First-principles data

With r2SCAN + T-matrix and Boltzmann transport, we obtain for interstitial Ni in 3C-SiC [F-43m] (neutral, 1e20 defects/cm³) (remark: this method missed its lab check; may not be converged in the phonon mesh) a lattice thermal conductivity at 300 K (with only the defect's force-constant change, as if it had no mass) of 350 W/(m K).